Simulation summary

With PET-OMAD-S (machine-learned potential), we obtain for CaZrP [P4/nmm] a single-crystal elastic constant C44 of 48.56 GPa, a ν (Hill average) of 0.260, a speed of sound (longitudinal, polycrystalline) of 5.282 km s⁻¹, a shear sound speed (polycrystalline) of 3.007 km s⁻¹ and a Debye temperature ΘD from the average sound velocity of 359.3 K.

With LAK, we obtain for neutral antisite Ti on the Au sublattice in tetragonal AuPtTi [No. 107] (27-atom supercell, referenced to the pure elements) (remark: doubtful: it includes the strain energy of another functional's geometry) a defect formation energy of 0.9 eV.

Calculations on AlB2-type yttrium diboride with DFT-PBEsol yield an electronic DOS in a window of about ±0.4 eV centered on the Fermi energy of 0.342 states/eV per atom, an arithmetic mean of the Voigt and Reuss shear moduli of 160.0 GPa, a polycrystalline Young's modulus (Hill) of 366.9 GPa, a single-crystal elastic constant C11 of 379.9 GPa, a single-crystal elastic constant C12 of 49.79 GPa and a single-crystal elastic constant C13 of 86.64 GPa.

Calculations on substitutional W (11-fold site) in hexagonal titanium (Ti) [No. 191] (substitution level 1/48) with DFT-r2SCAN yield an electronic DOS in a window of about ±0.4 eV centered on the Fermi energy of 1.071 states/eV per atom.

With HSE03, we obtain for an ultrathin sheet of trigonal cadmium(II) iodide (CdI₂) [No. 164] (2 ML) an ionization energy of 6.9 eV.

With rVV10, we obtain for monoclinic AsGa₄P₂Sb [No. 6] a computed energy gap between occupied and unoccupied states of 0.144 eV.

Calculations on a neutral Ge vacancy defect (site 7 of 9) in trigonal CGe₉Si₂ [No. 156] (48-atom supercell, referenced to the pure elements) with DFT-HSE06 (remark: doubtful: it includes the strain energy of another functional's geometry) yield a defect formation energy of 2.2 eV.

With WC, we obtain for In at the Pd position in orthorhombic ClF₃K₂Pd [No. 38] (substitution level 1/4) a computed energy gap between occupied and unoccupied states of 0.696 eV.